DFT results

Task: estimate the DFT-r2SCAN result for CeB2C2 (P4/mbm).
Answer: interband ε2 (0.5 eV) 45, interband ε2 (0.75 eV) 17, interband ε2 (1 eV) 12, interband ε2 (1.25 eV) 11, interband ε2 (1.5 eV) 9.7 and interband ε2 (2 eV) 6.6

Q: What does DFT-r2SCAN give for AgRh2Zr2 (P4/mbm)?
A: The interband ε2 (0.5 eV) is 101, the interband ε2 (0.75 eV) is 51, the interband ε2 (1 eV) is 33, the interband ε2 (1.25 eV) is 24, the interband ε2 (1.5 eV) is 20 and the interband ε2 (2 eV) is 17.

Q: What does DFT-r2SCAN give for RuCoZrSi2 (I-4m2)?
A: The interband ε2 (3 eV) is 12 and the interband ε2 (5 eV) is 10.

Q: What does DFT-r2SCAN give for Hf2TiPdN (P4/mmm)?
A: The interband ε2 (0.5 eV) is 27, the interband ε2 (0.75 eV) is 26, the interband ε2 (1 eV) is 24, the interband ε2 (1.25 eV) is 23, the interband ε2 (1.5 eV) is 22 and the interband ε2 (2 eV) is 17.

Task: estimate the DFT-r2SCAN result for Fe5Co2 (I4/mmm).
Answer: interband ε2 (0.5 eV) 32, interband ε2 (0.75 eV) 25, interband ε2 (1 eV) 24, interband ε2 (1.25 eV) 21, interband ε2 (1.5 eV) 21 and interband ε2 (2 eV) 19

Q: What does DFT-r2SCAN give for Al9Pt2Ca (I41/amd)?
A: The interband ε2 (3 eV) is 17 and the interband ε2 (5 eV) is 6.4.

Task: estimate the DFT-r2SCAN result for Rh2YB2 (Fddd).
Answer: interband ε2 (0.5 eV) 50, interband ε2 (0.75 eV) 27, interband ε2 (1 eV) 16, interband ε2 (1.25 eV) 12, interband ε2 (1.5 eV) 13 and interband ε2 (2 eV) 13

Task: estimate the DFT-r2SCAN result for Al2GaSc5 (I4/mcm).
Answer: interband ε2 (0.5 eV) 62, interband ε2 (0.75 eV) 57, interband ε2 (1 eV) 42, interband ε2 (1.25 eV) 27, interband ε2 (1.5 eV) 23 and interband ε2 (2 eV) 11